Simulation summary

[HSE06 hybrid DFT] BiRuO3F2 (space group C2/c): theoretical band gap = 1.23 eV
[HSE06 hybrid DFT] Si3N4 (space group #31): theoretical band gap = 5.55 eV [lab value: Si3N4 (amorphous): band gap = 5.0 eV (298 K)]
[HSE06 hybrid DFT] ZrNbF6 (space group #225): theoretical band gap = 1.95 eV
[r2SCAN meta-GGA] GeSi2O2 (space group #4): theoretical band gap = 0.97 eV
[HSE06 hybrid DFT] Li2Y2Sn2Mo9O24 (space group #160): theoretical band gap = 1.97 eV
[r2SCAN meta-GGA] Pd7Te (space group #225): theoretical band gap = 0.00 eV
[r2SCAN+rVV10] Cs8Pb3Sn2S4 (space group #1): theoretical band gap = 1.04 eV
[HSE06 hybrid DFT] β-SeO2 (space group Pmc21): theoretical band gap = 5.20 eV
[r2SCAN+rVV10] ZrAs2Se5 (space group #62): theoretical band gap = 0.31 eV
[r2SCAN meta-GGA] BaNi2Cu2Au2ZnSn2 (space group #65): theoretical band gap = 0.00 eV
[r2SCAN+rVV10] Au4PCl (space group #141): theoretical band gap = 0.00 eV
[HSE06 hybrid DFT] Sc2O3 (space group #167): theoretical band gap = 6.04 eV [lab value: Sc2O3 (Ia-3): band gap = 6.0 eV (approximate)]
[HSE06 hybrid DFT] Zn2Co3ReAsS7 (space group #215): theoretical band gap = 1.32 eV
[HSE06 hybrid DFT] Cs3BI6 (space group #143): theoretical band gap = 3.84 eV
[HSE06 hybrid DFT] GeS2 (space group Cmcm): theoretical band gap = 0.00 eV [lab value: GeS2 (amorphous): optical gap = 3.15 eV]
[HSE06 hybrid DFT] LiY2O2N (space group #160): theoretical band gap = 3.60 eV